First-principles data

r2SCAN+rVV10 + harmonic transition-state theory on rescaled r2SCAN geometries and vibrations predicts that migration of the phosphorus interstitial in Ni₃Si (Pm3̄m) (via kick-out of Ni by P, p(PH₃) = p(H₂) = 1 bar, assuming the dilute limit and no compound formation) (remark: not checked against measurements; the small cell strains the interstitial, raising its energy; the small cell strains the saddle, raising its energy; one saddle of the network is mostly a move of host atoms, with an assumed prefactor; one hop wasn't confirmed by a DFT saddle, so a barrier may be higher) has a log₁₀ of the permeability Φ (atoms m⁻¹ s⁻¹) at 100 °C of -22.8, a log₁₀ of the permeability Φ (atoms m⁻¹ s⁻¹) at 400 °C of -2.4 and a log₁₀ of the permeability Φ (atoms m⁻¹ s⁻¹) at 800 °C of 7.2.
r2SCAN meta-GGA gives an O atom (bonded to 2 In and 2 Ga; to 1 In and 2 Ga without the defect; 2.42 Å from the defect) at an O vacancy with one H 5.5 Å away (charge +1; as H on metal; the missing O was bonded to 1 In and 2 Ga; the metals nearest to the vacant site are Ga at 1.8 Å, Ga at 2.1 Å, In at 2.3 Å, Ga at 2.8 Å and Ga at 3.3 Å) in amorphous multicomponent oxide with In, Ga and Zn cations in a mole ratio of 2:3:1 (remark: such values missed their lab check; a learned potential made the glass) a ¹⁷O QCC (C_Q) of 3.89 MHz and an asymmetry parameter η of the electric field gradient tensor of 0.26.
r2SCAN ΔSCF on r2SCAN+rVV10 geometries gives a Cl atom (bonded to Mo; one of 3 alike) of intact adsorbed MoOCl4 on Mo(110) with one threefold-site O atom per two top-layer Mo atoms (2×1 periodicity) (surface concentration Γ = 0.89 nm⁻²) (remark: its lab check passed, but had no case like this; partly dissociated, with a bond stretched by over 18%; at best metastable, as a reacted form is lower) a Cl 2p3/2 core-level binding energy relative to EF (calibrated against one experimental peak) of 197.52 eV.
optB86b-vdW on r2SCAN geometries gives tantalum diffusing by the vacancy mechanism in ZrC (Fm3̄m) (Zr-site substitutional–vacancy pair, vacancy also on the Zr site) (remark: the same calculation in r2SCAN missed its lab check; a lower path may be missing) an activation energy of diffusion at a fixed vacancy concentration of 5.34 eV.
HSE06 on r2SCAN geometries predicts that a Ga atom (bonded to 5 O; 2.49 Å from the defect) at an O vacancy holding two H (charge +2; as one H on metal and a hydroxyl; the missing O was bonded to 2 In and 2 Ga; nearest metals Ga at 1.7 Å, In at 2.3 Å, In at 2.4 Å, Ga at 2.6 Å and In at 3.5 Å) in amorphous multicomponent oxide with In, Ga and Zn cations in a mole ratio of 3:2:1 (remark: such values missed their lab check; a learned potential made the glass) has a ⁷¹Ga NMR quadrupolar coupling parameter C_Q of -19.4 MHz.
r2SCAN+rVV10 predicts that a C atom (bonded to N and 3 C) of intact adsorbed tBuNH2 on bare Cu(111) (coverage 1.14 per nm²) has a C–N bond length of 1.50 angstrom, a min. C-C bond distance of 1.52 angstrom, an upper end of the C–C bond-length range of 1.53 angstrom and a vertical distance above the highest heavy atom of the adsorbate-free surface of 3.4 angstrom.
r2SCAN meta-GGA predicts that a Zn atom (bonded to 3 O and 1 H; to 4 O without the defect; 1.62 Å from the defect) at interstitial H (charge -1; as H on metal; nearest metals Zn at 1.6 Å, Zn at 1.6 Å, Zn at 2.8 Å, Zn at 2.9 Å and Zn at 3.2 Å) in amorphous Ga-Zn-O with Ga:Zn = 1:5 (remark: such values missed their lab check; a learned potential made the glass; usually not the lowest form at this charge; includes a lasting rearrangement of the glass) has a ⁶⁷Zn quadrupole coupling C_Q (eQV_zz/h) of 12.5 MHz and an asymmetry parameter η of the electric field gradient tensor of 0.09.
rev-vdW-DF2 gives N₂H₄/Ru(0001) precovered with hfac at a density of 1.3 nm⁻² (1.59 nm² cell, hfac: hexafluoroacetylacetonate) (remark: this method missed its lab check on clean surfaces; the clean surface's cell may differ in width) a change in adsorption energy relative to the clean surface (positive = weaker binding) of -0.76 eV.